Simulation summary

We ran r2SCAN molecular dynamics on the N PKA in disilicon dinitride oxide (sinoite lattice with c < b < a, 3-fold Si-coordinated site, cell size 200 atoms, temperature 0 K, [0.24 -0.08 -1] knock-on, 35° off the vector to a bonded neighbour, Si atom 1.4 Å ahead with a lateral offset of 1.0 Å, one simulation with 20.6 eV transferred to the struck atom) and found that its distance between the recoiling atom and its original site 292.48 fs into the recoil is 2.91 angstrom.